When a neutral Si-on-Ni antisite (site 3 of 3) in Ca2Ni4InSi3 (P-4m2) (30-atom cell, from the pure elements) is calculated with rVV10 (remark: doubtful: it includes the strain energy of another functional's geometry), the formation energy E_f is 0.90 eV. We ran PET-OMat-S (machine-learned potential) on neutral interstitial zinc (Zn_{i}) in Zn5HgSe6 (R3, No. 146) (24-atom cell, from the pure elements) and found that its formation energy E_f is 1.80 eV. When a neutral antimony antisite on the indium site (Sb_{In}) (next to 4 Sb) in Al3In3PSb5 (P3m1, No. 156) (36-atom cell, from the pure elements) is calculated with r2SCAN meta-GGA, the formation energy E_f is 1.64 eV. We ran N12 on a neutral Sn interstitial in InSnSe3 (P-1) (30-atom cell, from the pure elements) (remark: doubtful: it includes the strain energy of another functional's geometry) and found that its formation energy E_f is -0.57 eV. When the neutral molybdenum vacancy (V_{Mo}) (site 2 of 5) in Mo11W (Immm, No. 71) (24-atom cell, W-rich) is calculated with DFT (PBEsol), the formation energy E_f is 3.30 eV. We ran HSE06 hybrid DFT on the neutral ruthenium vacancy (V_{Ru}) in NiRuMo2Si2 (R3m, No. 160) (24-atom cell, from the pure elements) (remark: doubtful: it includes the strain energy of another functional's geometry) and found that its formation energy E_f is 1.91 eV. We ran DFT (PBEsol) on a neutral silver antisite on the zirconium site (Ag_{Zr}) (14-fold site) in AgPtZr4 (P4/mmm, No. 123) (24-atom cell, from the pure elements) and found that its formation energy E_f is 0.87 eV. We ran BEEF-vdW on a neutral gallium antisite on the magnesium site (Ga_{Mg}) in GaPd2Mg (Fm-3m, No. 225) (32-atom cell, from the pure elements) and found that its formation energy E_f is 0.50 eV. When a neutral O vacancy in YSO (Cmce) (36-atom cell, from the pure elements) is calculated with HSE06 hybrid DFT, the formation energy E_f is 6.60 eV. When a neutral S vacancy (4-fold site) in U2PdS4 (Fdd2) (28-atom cell, from the pure elements) is calculated with DFT (PBEsol), the formation energy E_f is 3.71 eV. We ran PET-OMat-S (machine-learned potential) on a neutral cobalt antisite on the ruthenium site (Co_{Ru}) in AlCo2RuC (P4/mmm, No. 123) (30-atom cell, from the pure elements) and found that its formation energy E_f is -0.01 eV. When the neutral selenium vacancy (V_{Se}) in ScYSe2 (P-3m1, No. 164) (36-atom cell, from the pure elements) is calculated with DFT (PBEsol), the formation energy E_f is 4.50 eV. When the neutral sodium vacancy (V_{Na}) (site 1 of 3) in Na2SO3 (P-3, No. 147) (36-atom cell, from the pure elements) is calculated with DFT-LDA (remark: doubtful: it includes the strain energy of another functional's geometry), the formation energy E_f is 4.03 eV. When a neutral titanium antisite on the cobalt site (Ti_{Co}) (site 2 of 4) in Al2Co8WTi (P3m1, No. 156) (36-atom cell, from the pure elements) is calculated with MACE-MPA-0 (machine-learned potential), the formation energy E_f is -0.15 eV. We ran HSE06 hybrid DFT on the neutral barium vacancy (V_{Ba}) in Mg17Ba2 (R-3m, No. 166) (38-atom cell, Ba-rich) (remark: doubtful: it includes the strain energy of another functional's geometry) and found that its formation energy E_f is 2.84 eV. We ran PET-OMAD-S (machine-learned potential) on the neutral platinum vacancy (V_{Pt}) (4-fold site) in Al4Pt3IrSr2 (P-4m2, No. 115) (30-atom cell, from the pure elements) and found that its formation energy E_f is 2.57 eV. When the neutral potassium vacancy (V_{K}) (12-fold site) in KIO3 (R3, No. 146) (40-atom cell, from the pure elements) is calculated with r2SCAN+rVV10 (remark: doubtful: it includes the strain energy of another functional's geometry), the formation energy E_f is 5.26 eV. When neutral interstitial gold (Au_{i}) in Al4AuPt3Y2 (P-4m2, No. 115) (30-atom cell, from the pure elements) is calculated with HSE06 hybrid DFT (remark: doubtful: it includes the strain energy of another functional's geometry), the formation energy E_f is 1.43 eV. We ran HSE06 hybrid DFT on a neutral selenium antisite on the sulfur site (Se_{S}) (site 3 of 3) in Zn4HgS3Se2 (Imm2, No. 44) (30-atom cell, from the pure elements) (remark: doubtful: it includes the strain energy of another functional's geometry) and found that its formation energy E_f is 0.09 eV. We ran DFT (PBEsol) on a neutral Si vacancy in Zr2Cu2GeSiSb2 (P-4m2) (32-atom cell, from the pure elements) and found that its formation energy E_f is 1.68 eV. When a neutral Hg vacancy in K2HgSnSe4 (I-42m) (32-atom cell, from the pure elements) is calculated with PET-OMat-S+D3(BJ) (machine-learned potential), the formation energy E_f is 2.41 eV. When neutral interstitial barium (Ba_{i}) in CdBa2Se2F2 (P-4m2, No. 115) (28-atom cell, from the pure elements) is calculated with vdW-DF (remark: doubtful: it includes the strain energy of another functional's geometry), the formation energy E_f is 0.93 eV. We ran r2SCAN meta-GGA on the neutral vanadium vacancy (Vac_{V}) in VAgSrTe3 (P2_1/m, No. 11) (24-atom cell, from the pure elements) and found that its formation energy E_f is 2.36 eV. We ran DFT (PBEsol) on a neutral copper antisite on the silver site (Cu_{Ag}) in Cu5AgNi (I4mm, No. 107) (35-atom cell, from the pure elements) and found that its formation energy E_f is -0.23 eV.